formula; space group; functional; shear modulus of elasticity [GPa]; elastic modulus (E) [GPa]; lateral contraction ratio ν; volumetric mass density [g/cc]; K [GPa]; elastic anisotropy index Aᵁ
Rb2Te5; C2/m; r2SCAN+rVV10; 9.2; 23.6; 0.28; 4.94; 17.8; 2.0
Sc5In4Ga; P4/mmm, No. 123; r2SCAN; 41.5; 105; 0.26; 5.81; 73.9; 1.0
TiVC2; P63/mmc; r2SCAN; 155; 392; 0.27; 5.37; 281; 0.19
LaZn9Al2; I41/amd, No. 141; r2SCAN; 46.2; 118; 0.28; 6.67; 87.8; 0.03
Sr2Pb; Pnma; r2SCAN; 15.1; 37.7; 0.25; 5.41; 24.5; 0.37
Zr3Ni12In; P4/mmm, No. 123; r2SCAN; 86.0; 223; 0.30; 8.90; 184; 0.37
BaAg2GeTe4; I222; r2SCAN+rVV10; 12.5; 32.9; 0.32; 6.08; 27.0; 1.0
Ba3Sr2Au2; C2/m, No. 12; r2SCAN; 9.6; 24.0; 0.25; 5.29; 16.1; 0.30
Mg3Sn; P63/mmc; r2SCAN; 14.8; 40.1; 0.36; 3.59; 47.2; 0.70
Ba6PtCu; R-3, No. 148; r2SCAN; 7.3; 18.4; 0.26; 4.36; 12.5; 0.35
Mn6Ga2C; P4/mmm; r2SCAN; 66.7; 164; 0.23; 6.69; 98.6; 0.44
cobalt pyrophosphate (Co2P2O7); P-1, No. 2; r2SCAN+U; 57.6; 152; 0.32; 4.07; 138; 0.99
Mn2Co4GaAl; P4/mmm, No. 123; r2SCAN; 109; 275; 0.26; 8.06; 194; 1.3
Cr8Mn; I4/mmm, No. 139; r2SCAN; 108; 223; 0.04; 6.62; 80.2; 0.04
ScTa4C4; I4/m, No. 87; r2SCAN; 171; 417; 0.22; 12; 244; 0.20
C28H8F10S4; P-1, No. 2; r2SCAN+rVV10; 6.4; 17.0; 0.33; 1.93; 14.8; 8.1